{"compound": "Ga3AlN2P2", "space_group": "R3m", "system": "(11-20) surface, 8.8 Å film", "method": "r²SCAN+SOC", "E_vac − E_CBM [eV]": 4.47}
{"compound": "LiLuS2(101) surface", "space_group": "#141", "system": "9.5 Å film", "method": "N12", "E_vac − E_CBM [eV]": 2.90}
{"compound": "scheelite-type CsTcO4(001) surface", "space_group": "#88", "system": "13.9 Å film", "method": "DFT-PBEsol", "E_vac − E_CBM [eV]": 3.72}
{"compound": "KGaSe2(001) surface", "space_group": "#15", "system": "10.7 Å film", "method": "SCAN+rVV10", "E_vac − E_CBM [eV]": 2.72}
{"compound": "GaBNP", "space_group": "#12", "system": "nanosheet, 2 layers", "method": "DFT (LDA)", "E_vac − E_CBM [eV]": 4.36}
{"compound": "In4AlP3Sb2(100) surface", "space_group": "#119", "system": "8.6 Å film", "method": "hybrid DFT (HSE06)", "E_vac − E_CBM [eV]": 3.71}
{"compound": "LaOBr", "space_group": "P4/nmm", "system": "(101) surface, 14.3 Å film", "method": "HSEsol", "E_vac − E_CBM [eV]": 0.95}
{"compound": "SrCrO4(001) surface", "space_group": "#88", "system": "12.3 Å film", "method": "r²SCAN+rVV10", "E_vac − E_CBM [eV]": 4.61}
{"compound": "CaO4Cl2", "system": "neutral Cl vacancy in a sheet, 28-atom cell", "method": "DFT (r2SCAN)", "remark": "doubtful", "E_vac − E_CBM [eV]": 3.20}
{"compound": "MgCd4Se2Te3(010) surface", "space_group": "#8", "system": "4.5 Å film", "method": "PBEsol+D3(BJ)", "E_vac − E_CBM [eV]": 3.23}
{"compound": "GeTe", "space_group": "P212121", "system": "sheet, 2 layers", "method": "HSE03", "E_vac − E_CBM [eV]": 3.92, "experiment": "GeTe (R3m): electron affinity 4.2 eV (2e+20 carriers per cm³, from Al-Al2O3-GeTe junction, tunnelling)"}
{"compound": "SnTe5(100) surface", "space_group": "#10", "system": "5.5 Å film", "method": "DFT (r2SCAN)", "E_vac − E_CBM [eV]": 5.51}
{"compound": "Hf2PtSe4Te2", "space_group": "#8", "system": "nanosheet, 2 layers", "method": "r²SCAN+D3(BJ)", "remark": "doubtful", "E_vac − E_CBM [eV]": 4.66}
{"compound": "SnSi4C2Ge3(100) surface", "space_group": "#44", "system": "7.0 Å film", "method": "DFT (r2SCAN)", "E_vac − E_CBM [eV]": 4.55}
{"compound": "Sc3In2Te6(110) surface", "space_group": "#12", "system": "11.9 Å film", "method": "TM", "E_vac − E_CBM [eV]": 4.54}
{"compound": "KCuTe(11-20) surface", "space_group": "#187", "system": "15.4 Å film", "method": "hybrid DFT (HSE06)", "E_vac − E_CBM [eV]": 2.34}